DFT results

Formula  Space group  System  Theory  Remark  Result
monoclinic HfO2  P21/c  Ca on Hf's site next to interstitial H, charge 0, spin 1/2, about C1 symmetry, nucleus: H with 1 O at 0.99 Å, 1 Ca at 2.18 Å and 1 Hf at 2.43 Å, part of the defect, 2.99 Å from the atom with the most spin  HSE06 hybrid DFT  this charge is never the stable one  ¹H Fermi contact coupling -0.42 MHz; T(¹H) (A∥ = A_iso + 2T) 2.16 MHz; net spin within the atom's Voronoi cell 0.000 electrons
cubic gallium monoarsenide  -  O(As)–H(i) pair, charge +1, spin 1/2, about Cs symmetry, nucleus: H with 1 O at 0.99 Å, part of the defect, 2.26 Å from the atom with the most spin  PBEsol on HSE06 geometries  this charge is never the stable one  ¹H Fermi contact coupling -1.14 MHz; T(¹H) (A∥ = A_iso + 2T) 16.0 MHz; net spin within the atom's Voronoi cell 0.202 electrons
hafnium zirconate  Pc, no. 7  Y(Hf)–H(i) pair, polar orthorhombic phase, Hf and Zr in alternate (001) planes, charge -1, spin 1/2, about C1 symmetry, nucleus: H with 1 O at 1.02 Å, 1 Y at 2.41 Å, 1 Hf at 2.42 Å and 1 Zr at 2.57 Å, part of the defect, 2.57 Å from the atom with the most spin  HSE06 hybrid DFT  this charge is never the stable one  ¹H Fermi contact coupling 26.6 MHz; T(¹H) (A∥ = A_iso + 2T) 19.7 MHz; net spin within the atom's Voronoi cell 0.231 electrons; local s-channel spin population (PAW-sphere projection) 0.008 electrons; local p-channel spin population (PAW-sphere projection) 0.014 electrons